Relaxed structures from a DFT study of SiH3N(CH3)2 adsorbed on Ni-terminated δ-Ni2Si(100) (axes b < a < c) precovered with 22.9 Ni per nm²

They can include metastable forms and reference structures, such as a clean host or a free molecule. Learned potentials proposed many of the starting structures, and made any amorphous part.

A slab (C2H9NNi72Si25, net moment 9 μB), relaxed in rev-vdW-DF2 with the first 32 atoms held:
109
Lattice="10.2355 0 0 -0.551 10.2207 0 0 0 27.5" pbc="T T F"
Ni 0.311 1.679 6
Ni 7.85 4.234 6
Ni 5.154 6.789 6
Ni 2.457 9.344 6
Ni 4.737 0.949 6.646
Ni 2.041 3.504 6.646
Ni 9.58 6.059 6.646
Ni 6.883 8.614 6.646
Si 9.008 0.055 6.872
Si 6.311 2.61 6.872
Si 3.615 5.165 6.872
Si 0.918 7.72 6.872
Si 2.542 1.332 7.232
Si -0.155 3.887 7.232
Si 7.384 6.443 7.232
Si 4.687 8.998 7.232
Ni 8.507 2.226 7.459
Ni 5.81 4.782 7.459
Ni 3.114 7.337 7.459
Ni 0.417 9.892 7.459
Ni 6.777 0.401 8.104
Ni 4.081 2.956 8.104
Ni 1.384 5.511 8.104
Ni 8.923 8.067 8.104
Ni 0.762 2.154 8.508
Ni 8.3 4.709 8.508
Ni 5.604 7.264 8.508
Ni 2.907 9.819 8.508
Ni 9.268 0.329 9.154
Ni 6.571 2.884 9.154
Ni 3.874 5.439 9.154
Ni 1.178 7.994 9.154
Si 4.984 1.201 9.368
Si 2.282 3.761 9.363
Si 9.823 6.314 9.363
Si 7.121 8.873 9.361
Si 6.067 5.057 9.736
Si 3.374 7.611 9.746
Si 0.679 10.164 9.736
Si 8.763 2.497 9.751
Ni 2.796 1.594 10.019
Ni 0.088 4.144 10.032
Ni 7.632 6.709 10.019
Ni 4.928 9.252 10.044
Ni 7.215 0.863 10.546
Ni 4.526 3.428 10.548
Ni 1.827 5.977 10.539
Ni 9.371 8.537 10.544
Ni 0.358 1.697 10.973
Ni 7.864 4.28 10.973
Ni 5.195 6.81 10.984
Ni 2.477 9.386 10.981
Ni 2.028 3.49 11.646
Ni 9.563 6.045 11.646
Ni 6.865 8.617 11.642
Ni 4.741 0.926 11.653
Si 9.016 0.059 11.856
Si 6.314 2.618 11.857
Si 3.612 5.167 11.861
Si 0.921 7.718 11.856
Ni 8.551 2.274 12.286
Ni 3.162 7.39 12.308
Ni 0.451 9.913 12.35
Si 2.597 1.37 12.427
Ni 5.828 4.815 12.353
Si 7.417 6.504 12.435
Si -0.091 3.957 12.468
Si 4.775 9.084 12.509
Ni 6.911 0.544 13.002
Ni 4.177 3.031 12.961
Ni 1.497 5.635 12.956
Ni 9.004 8.166 12.952
Ni 0.593 1.968 13.483
Ni 8.121 4.532 13.484
Ni 5.405 7.101 13.515
Ni 2.759 9.62 13.508
Ni 9.207 0.246 14.099
Ni 6.491 2.815 14.101
Ni 3.8 5.353 14.107
Ni 1.094 7.921 14.103
Ni 7.024 8.799 14.242
Ni 4.922 1.091 14.285
Ni 2.197 3.682 14.285
Ni 9.742 6.229 14.286
Ni 2.721 1.517 14.727
Ni 8.698 2.428 14.717
Ni 7.55 6.632 14.74
Ni 0.011 4.067 14.777
Ni 5.997 4.99 14.796
Ni 3.286 7.523 14.783
Ni 0.615 10.095 14.794
Ni 4.881 9.173 15.043
Ni 4.376 3.27 15.267
Ni 1.676 5.825 15.278
Ni 9.214 8.384 15.26
Ni 7.131 0.753 15.374
H 3.902 8.351 16.002
Si 5.312 9.969 17.106
N 7.23 0.938 17.34
H 5.978 2.646 17.423
H 8.148 9.642 17.531
H 9.324 1.089 17.641
H 7.718 2.987 17.591
H 4.682 0.415 17.735
C 8.487 0.429 17.918
C 6.917 2.28 17.861
H 5.744 8.789 17.923
H 8.408 0.38 19.019
H 6.814 2.246 18.961

A slab (C2H9NNi72Si25, net moment 7.9 μB), relaxed in rev-vdW-DF2 with the first 32 atoms held:
109
Lattice="10.2355 0 0 -0.551 10.2207 0 0 0 27.5" pbc="T T F"
Ni 0.311 1.679 6
Ni 7.85 4.234 6
Ni 5.154 6.789 6
Ni 2.457 9.344 6
Ni 4.737 0.949 6.646
Ni 2.041 3.504 6.646
Ni 9.58 6.059 6.646
Ni 6.883 8.614 6.646
Si 9.008 0.055 6.872
Si 6.311 2.61 6.872
Si 3.615 5.165 6.872
Si 0.918 7.72 6.872
Si 2.542 1.332 7.232
Si -0.155 3.887 7.232
Si 7.384 6.443 7.232
Si 4.687 8.998 7.232
Ni 8.507 2.226 7.459
Ni 5.81 4.782 7.459
Ni 3.114 7.337 7.459
Ni 0.417 9.892 7.459
Ni 6.777 0.401 8.104
Ni 4.081 2.956 8.104
Ni 1.384 5.511 8.104
Ni 8.923 8.067 8.104
Ni 0.762 2.154 8.508
Ni 8.3 4.709 8.508
Ni 5.604 7.264 8.508
Ni 2.907 9.819 8.508
Ni 9.268 0.329 9.154
Ni 6.571 2.884 9.154
Ni 3.874 5.439 9.154
Ni 1.178 7.994 9.154
Si 4.977 1.206 9.364
Si 2.286 3.759 9.368
Si 9.819 6.319 9.377
Si 7.129 8.866 9.362
Si 8.763 2.5 9.739
Si 3.373 7.608 9.738
Si 6.071 5.057 9.751
Si 0.674 10.162 9.753
Ni 2.783 1.587 10.04
Ni 0.095 4.154 10.022
Ni 7.628 6.698 10.046
Ni 4.939 9.261 10.018
Ni 7.224 0.866 10.541
Ni 4.524 3.424 10.534
Ni 1.826 5.985 10.55
Ni 9.362 8.529 10.547
Ni 0.324 1.726 10.968
Ni 7.899 4.257 10.973
Ni 5.177 6.841 10.97
Ni 2.504 9.361 10.971
Ni 4.721 0.935 11.643
Ni 2.027 3.482 11.648
Ni 6.88 8.6 11.646
Ni 9.556 6.054 11.667
Si 9.004 0.056 11.883
Si 6.316 2.613 11.859
Si 3.62 5.167 11.857
Si 0.922 7.722 11.884
Ni 8.533 2.258 12.343
Ni 5.865 4.84 12.283
Ni 3.149 7.361 12.335
Ni 0.466 9.947 12.267
Si -0.109 3.942 12.449
Si 4.751 9.052 12.448
Si 2.616 1.404 12.507
Si 7.466 6.538 12.531
Ni 4.202 3.091 12.943
Ni 6.866 0.519 12.982
Ni 1.473 5.603 12.963
Ni 9.07 8.211 13.008
Ni 0.565 1.944 13.485
Ni 8.102 4.509 13.495
Ni 5.413 7.052 13.494
Ni 2.713 9.601 13.484
Ni 9.154 0.254 14.116
Ni 6.473 2.783 14.109
Ni 3.78 5.34 14.118
Ni 1.108 7.869 14.132
Ni 4.837 1.117 14.234
Ni 7.021 8.757 14.225
Ni 2.199 3.629 14.266
Ni 9.73 6.197 14.284
Ni 0.571 10.029 14.706
Ni 2.661 1.462 14.82
Ni 8.656 2.419 14.798
Ni 0.013 4.023 14.757
Ni 5.963 4.944 14.763
Ni 3.297 7.507 14.803
Ni 4.818 9.179 14.752
Ni 7.498 6.592 14.862
Ni 4.359 3.234 15.279
Ni 1.693 5.773 15.287
Ni 6.992 0.741 15.386
Ni 9.221 8.369 15.426
H 8.97 6.667 15.666
Si 7.086 9.103 16.44
H 7.252 0.481 16.917
H 9.798 0.826 16.95
N 8.736 9.007 17.245
H 6.258 8.286 17.384
C 9.939 0.033 17.696
H 0.232 10.083 17.831
H 8.351 7.049 17.974
C 8.887 7.958 18.273
H -0.282 7.711 18.397
H 9.504 0.362 18.659
H 8.488 8.31 19.241

A slab (C2H9NNi72Si25, net moment 9.2 μB), relaxed in rev-vdW-DF2 with the first 32 atoms held:
109
Lattice="10.2355 0 0 -0.551 10.2207 0 0 0 27.5" pbc="T T F"
Ni 0.311 1.679 6
Ni 7.85 4.234 6
Ni 5.154 6.789 6
Ni 2.457 9.344 6
Ni 4.737 0.949 6.646
Ni 2.041 3.504 6.646
Ni 9.58 6.059 6.646
Ni 6.883 8.614 6.646
Si 9.008 0.055 6.872
Si 6.311 2.61 6.872
Si 3.615 5.165 6.872
Si 0.918 7.72 6.872
Si 2.542 1.332 7.232
Si -0.155 3.887 7.232
Si 7.384 6.443 7.232
Si 4.687 8.998 7.232
Ni 8.507 2.226 7.459
Ni 5.81 4.782 7.459
Ni 3.114 7.337 7.459
Ni 0.417 9.892 7.459
Ni 6.777 0.401 8.104
Ni 4.081 2.956 8.104
Ni 1.384 5.511 8.104
Ni 8.923 8.067 8.104
Ni 0.762 2.154 8.508
Ni 8.3 4.709 8.508
Ni 5.604 7.264 8.508
Ni 2.907 9.819 8.508
Ni 9.268 0.329 9.154
Ni 6.571 2.884 9.154
Ni 3.874 5.439 9.154
Ni 1.178 7.994 9.154
Si 4.987 1.206 9.373
Si 2.275 3.762 9.364
Si 9.825 6.306 9.366
Si 7.125 8.875 9.368
Si 6.064 5.059 9.737
Si 0.679 10.162 9.731
Si 8.767 2.495 9.76
Si 3.374 7.614 9.75
Ni 2.796 1.6 10.014
Ni 7.637 6.709 10.018
Ni 4.934 9.26 10.037
Ni 0.079 4.129 10.064
Ni 4.535 3.418 10.549
Ni 1.824 5.973 10.519
Ni 9.361 8.548 10.55
Ni 7.222 0.87 10.557
Ni 0.377 1.675 10.975
Ni 7.847 4.285 10.963
Ni 5.206 6.829 10.974
Ni 2.478 9.398 10.975
Ni 2.009 3.499 11.641
Ni 9.562 6.006 11.646
Ni 4.735 0.941 11.658
Ni 6.88 8.617 11.653
Si 3.616 5.171 11.841
Si 0.912 7.708 11.833
Si 9.022 0.069 11.906
Si 6.325 2.622 11.907
Ni 8.586 2.304 12.253
Ni 5.82 4.821 12.323
Ni 3.172 7.404 12.28
Si 2.577 1.385 12.424
Si 7.435 6.495 12.448
Ni 0.451 9.901 12.361
Si 4.77 9.08 12.482
Si -0.041 3.993 12.657
Ni 1.551 5.672 12.947
Ni 6.912 0.546 12.989
Ni 4.157 3.052 12.961
Ni 9.021 8.142 12.959
Ni 0.543 1.932 13.516
Ni 8.087 4.484 13.475
Ni 5.431 7.062 13.503
Ni 2.731 9.634 13.492
Ni 3.773 5.349 14.094
Ni 1.115 7.91 14.076
Ni 9.199 0.181 14.168
Ni 6.423 2.774 14.181
Ni 2.118 3.686 14.217
Ni 9.779 6.158 14.165
Ni 4.866 1.094 14.31
Ni 7.039 8.752 14.282
Ni 2.666 1.521 14.732
Ni 8.638 2.339 14.739
Ni 3.304 7.519 14.746
Ni 5.955 4.981 14.803
Ni 7.566 6.59 14.778
Ni 4.849 9.151 14.788
Ni 0.608 10.056 14.817
H 7.354 3.954 14.965
Ni -0.02 3.953 15.062
Ni 7.046 0.646 15.317
Ni 4.271 3.277 15.276
Ni 9.25 8.286 15.292
Ni 1.73 5.838 15.365
Si 9.572 5.788 16.343
H 9.57 4.102 16.513
H 0.728 8.239 17.043
N 0.95 6.13 17.176
H 8.525 5.96 17.419
H 1.356 4.115 17.709
C 1.08 7.478 17.763
H 2.136 7.693 17.991
C 1.414 5.118 18.149
H 2.462 5.326 18.42
H 0.483 7.554 18.691
H 0.798 5.149 19.067

A slab (C2H9NNi72Si25, net moment 8.6 μB), relaxed in rev-vdW-DF2 with the first 32 atoms held:
109
Lattice="10.2355 0 0 -0.551 10.2207 0 0 0 27.5" pbc="T T F"
Ni 0.311 1.679 6
Ni 7.85 4.234 6
Ni 5.154 6.789 6
Ni 2.457 9.344 6
Ni 4.737 0.949 6.646
Ni 2.041 3.504 6.646
Ni 9.58 6.059 6.646
Ni 6.883 8.614 6.646
Si 9.008 0.055 6.872
Si 6.311 2.61 6.872
Si 3.615 5.165 6.872
Si 0.918 7.72 6.872
Si 2.542 1.332 7.232
Si -0.155 3.887 7.232
Si 7.384 6.443 7.232
Si 4.687 8.998 7.232
Ni 8.507 2.226 7.459
Ni 5.81 4.782 7.459
Ni 3.114 7.337 7.459
Ni 0.417 9.892 7.459
Ni 6.777 0.401 8.104
Ni 4.081 2.956 8.104
Ni 1.384 5.511 8.104
Ni 8.923 8.067 8.104
Ni 0.762 2.154 8.508
Ni 8.3 4.709 8.508
Ni 5.604 7.264 8.508
Ni 2.907 9.819 8.508
Ni 9.268 0.329 9.154
Ni 6.571 2.884 9.154
Ni 3.874 5.439 9.154
Ni 1.178 7.994 9.154
Si 4.977 1.202 9.365
Si 2.284 3.759 9.369
Si 9.825 6.318 9.37
Si 7.125 8.871 9.369
Si 8.766 2.501 9.744
Si 6.071 5.056 9.744
Si 3.373 7.607 9.747
Si 0.673 10.165 9.746
Ni 2.784 1.59 10.039
Ni 0.094 4.151 10.027
Ni 7.633 6.706 10.027
Ni 4.932 9.254 10.039
Ni 7.229 0.862 10.527
Ni 4.517 3.432 10.527
Ni 1.828 5.983 10.551
Ni 9.37 8.535 10.551
Ni 0.331 1.715 10.976
Ni 7.885 4.271 10.973
Ni 5.189 6.811 10.976
Ni 2.481 9.37 10.97
Ni 4.72 0.931 11.643
Ni 2.03 3.49 11.652
Ni 9.571 6.05 11.654
Ni 6.869 8.603 11.652
Si 6.308 2.607 11.818
Si 9.009 0.061 11.88
Si 3.621 5.166 11.88
Si 0.924 7.726 11.892
Ni 8.531 2.268 12.337
Ni 5.85 4.808 12.338
Ni 3.156 7.374 12.318
Ni 0.451 9.936 12.319
Si 2.601 1.395 12.489
Si -0.099 3.945 12.454
Si 7.438 6.501 12.453
Si 4.747 9.061 12.49
Ni 6.888 0.514 12.957
Ni 4.186 3.073 12.957
Ni 1.491 5.619 12.968
Ni 9.024 8.179 12.968
Ni 0.556 1.953 13.496
Ni 8.121 4.52 13.495
Ni 5.414 7.048 13.496
Ni 2.696 9.598 13.493
Ni 6.484 2.793 14.045
Ni 9.146 0.248 14.13
Ni 3.801 5.313 14.13
Ni 4.858 1.075 14.176
Ni 1.083 7.895 14.152
Ni 2.194 3.642 14.262
Ni 9.729 6.217 14.299
Ni 7.012 8.775 14.262
Ni 2.671 1.474 14.783
Ni 8.666 2.417 14.807
Ni 0.002 4.045 14.762
Ni 5.992 4.951 14.807
Ni 7.533 6.608 14.761
Ni 3.277 7.487 14.778
Ni 4.822 9.134 14.785
Ni 0.558 10.064 14.779
Ni 6.977 0.756 15.33
Ni 4.424 3.175 15.33
Ni 1.675 5.778 15.288
Ni 9.173 8.372 15.288
H 7.118 0.828 16.831
Si 5.687 1.953 16.829
H 4.486 3.321 16.831
H 2.698 0.737 16.898
H 4.09 9.122 16.899
N 4.655 0.863 17.772
C 3.227 1.097 17.832
H 6.498 2.808 17.754
C 4.418 9.671 17.834
H 2.994 2.162 17.95
H 5.494 9.498 17.953
H 2.783 0.537 18.672
H 3.882 9.197 18.673

A slab (C2H9NNi72Si25, net moment 7.3 μB), relaxed in rev-vdW-DF2 with the first 32 atoms held:
109
Lattice="10.2355 0 0 -0.551 10.2207 0 0 0 27.5" pbc="T T F"
Ni 0.311 1.679 6
Ni 7.85 4.234 6
Ni 5.154 6.789 6
Ni 2.457 9.344 6
Ni 4.737 0.949 6.646
Ni 2.041 3.504 6.646
Ni 9.58 6.059 6.646
Ni 6.883 8.614 6.646
Si 9.008 0.055 6.872
Si 6.311 2.61 6.872
Si 3.615 5.165 6.872
Si 0.918 7.72 6.872
Si 2.542 1.332 7.232
Si -0.155 3.887 7.232
Si 7.384 6.443 7.232
Si 4.687 8.998 7.232
Ni 8.507 2.226 7.459
Ni 5.81 4.782 7.459
Ni 3.114 7.337 7.459
Ni 0.417 9.892 7.459
Ni 6.777 0.401 8.104
Ni 4.081 2.956 8.104
Ni 1.384 5.511 8.104
Ni 8.923 8.067 8.104
Ni 0.762 2.154 8.508
Ni 8.3 4.709 8.508
Ni 5.604 7.264 8.508
Ni 2.907 9.819 8.508
Ni 9.268 0.329 9.154
Ni 6.571 2.884 9.154
Ni 3.874 5.439 9.154
Ni 1.178 7.994 9.154
Si 4.975 1.199 9.327
Si 2.283 3.759 9.371
Si 9.825 6.318 9.374
Si 7.125 8.87 9.371
Si 8.765 2.505 9.743
Si 6.073 5.057 9.739
Si 0.674 10.166 9.746
Si 3.373 7.605 9.75
Ni 2.78 1.588 10.037
Ni 0.093 4.151 10.032
Ni 7.632 6.704 10.035
Ni 4.932 9.248 10.034
Ni 7.227 0.868 10.523
Ni 4.526 3.432 10.522
Ni 9.371 8.528 10.547
Ni 1.824 5.986 10.552
Ni 0.323 1.719 10.982
Ni 7.871 4.265 10.983
Ni 5.191 6.803 10.983
Ni 2.484 9.367 10.975
Ni 4.724 0.931 11.582
Ni 2.026 3.47 11.652
Ni 9.568 6.047 11.662
Ni 6.855 8.602 11.655
Si 6.304 2.607 11.841
Si 9.004 0.057 11.86
Si 3.617 5.159 11.857
Si 0.922 7.724 11.904
Ni 8.54 2.27 12.35
Ni 3.16 7.372 12.316
Ni 0.453 9.943 12.294
Ni 5.848 4.815 12.373
Si 2.628 1.382 12.532
Si -0.098 3.939 12.454
Si 7.433 6.503 12.46
Si 4.739 9.088 12.517
Ni 6.897 0.522 12.944
Ni 4.173 3.068 12.926
Ni 1.496 5.605 12.972
Ni 9.023 8.186 12.968
Ni 0.59 1.938 13.517
Ni 8.117 4.519 13.51
Ni 5.407 7.071 13.515
Ni 2.667 9.574 13.507
Ni 9.151 0.244 14.109
Ni 4.834 1.067 14.063
Ni 6.478 2.802 14.066
Ni 3.807 5.319 14.1
Ni 1.077 7.875 14.161
Ni 2.209 3.625 14.256
Ni 9.723 6.212 14.301
Ni 6.997 8.78 14.263
Ni 8.671 2.412 14.803
Ni 0.013 4.042 14.751
Ni 7.528 6.617 14.761
Ni 3.284 7.488 14.785
Ni 4.809 9.164 14.847
Ni 0.554 10.056 14.783
Ni 2.724 1.489 14.946
Ni 5.989 4.963 14.882
Ni 7.039 0.701 15.348
Ni 4.406 3.215 15.347
Ni 1.686 5.769 15.287
Ni 9.163 8.37 15.284
H 1.701 0.716 15.936
H 5.361 4.202 16.175
Si 5.094 1.292 16.286
H 6.798 1.263 16.765
N 4.547 0.73 17.814
H 2.832 1.955 17.819
H 5.648 9.671 18.106
H 2.561 0.297 18.423
C 3.279 1.137 18.4
H 4.076 8.989 18.603
C 4.683 9.912 18.57
H 3.436 1.487 19.436
H 5.411 0.025 19.608

A slab (C2H9NNi72Si25, net moment 8.5 μB), relaxed in rev-vdW-DF2 with the first 32 atoms held:
109
Lattice="10.2355 0 0 -0.551 10.2207 0 0 0 27.5" pbc="T T F"
Ni 0.311 1.679 6
Ni 7.85 4.234 6
Ni 5.154 6.789 6
Ni 2.457 9.344 6
Ni 4.737 0.949 6.646
Ni 2.041 3.504 6.646
Ni 9.58 6.059 6.646
Ni 6.883 8.614 6.646
Si 9.008 0.055 6.872
Si 6.311 2.61 6.872
Si 3.615 5.165 6.872
Si 0.918 7.72 6.872
Si 2.542 1.332 7.232
Si -0.155 3.887 7.232
Si 7.384 6.443 7.232
Si 4.687 8.998 7.232
Ni 8.507 2.226 7.459
Ni 5.81 4.782 7.459
Ni 3.114 7.337 7.459
Ni 0.417 9.892 7.459
Ni 6.777 0.401 8.104
Ni 4.081 2.956 8.104
Ni 1.384 5.511 8.104
Ni 8.923 8.067 8.104
Ni 0.762 2.154 8.508
Ni 8.3 4.709 8.508
Ni 5.604 7.264 8.508
Ni 2.907 9.819 8.508
Ni 9.268 0.329 9.154
Ni 6.571 2.884 9.154
Ni 3.874 5.439 9.154
Ni 1.178 7.994 9.154
Si 4.983 1.207 9.381
Si 2.282 3.759 9.36
Si 9.825 6.315 9.359
Si 7.128 8.874 9.36
Si 6.066 5.052 9.74
Si 3.374 7.611 9.746
Si 0.677 10.165 9.741
Si 8.761 2.493 9.753
Ni 2.791 1.594 10.023
Ni 0.087 4.142 10.03
Ni 7.636 6.706 10.013
Ni 4.938 9.261 10.018
Ni 1.826 5.977 10.532
Ni 9.361 8.549 10.547
Ni 7.222 0.86 10.564
Ni 4.526 3.413 10.556
Ni 0.349 1.7 10.976
Ni 7.865 4.274 10.97
Ni 5.201 6.819 10.969
Ni 2.491 9.391 10.97
Ni 2.032 3.492 11.642
Ni 9.57 6.042 11.639
Ni 6.889 8.616 11.644
Ni 4.732 0.937 11.68
Si 3.619 5.161 11.841
Si 0.925 7.727 11.843
Si 9.012 0.063 11.915
Si 6.308 2.605 11.883
Ni 8.542 2.274 12.296
Ni 5.832 4.806 12.341
Ni 3.156 7.386 12.296
Ni 0.462 9.924 12.336
Si 2.596 1.395 12.447
Si 7.439 6.498 12.427
Si 4.764 9.061 12.417
Si -0.09 3.956 12.474
Ni 1.494 5.645 12.938
Ni 6.883 0.54 13.043
Ni 4.187 3.035 13.027
Ni 9.045 8.16 12.954
Ni 0.576 1.964 13.483
Ni 8.12 4.529 13.479
Ni 5.436 7.066 13.468
Ni 2.763 9.655 13.486
Ni 6.469 2.837 14.11
Ni 3.792 5.378 14.067
Ni 1.119 7.927 14.1
Ni 9.217 0.247 14.159
Ni 2.163 3.707 14.231
Ni 9.763 6.223 14.285
Ni 7.099 8.784 14.255
Ni 4.903 1.115 14.521
Ni 8.68 2.416 14.727
Ni 7.576 6.624 14.744
Ni 4.912 9.066 14.711
Ni 2.683 1.568 14.75
Ni -0.01 4.056 14.789
Ni 5.989 5.023 14.787
Ni 3.297 7.518 14.769
Ni 0.637 10.097 14.795
Ni 1.691 5.818 15.274
Ni 9.254 8.377 15.28
Ni 4.309 3.431 15.409
Ni 7.151 0.745 15.464
H 5.455 0.071 15.712
Si 5.026 1.81 16.658
H 7.378 3.557 16.9
H 4.718 3.453 16.951
N 6.735 1.567 17.274
H 4.217 1.077 17.682
C 7.495 2.775 17.663
H 8.564 2.528 17.753
H 5.741 9.854 18.042
C 6.87 0.526 18.316
H 7.929 0.24 18.409
H 7.133 3.162 18.634
H 6.512 0.9 19.293
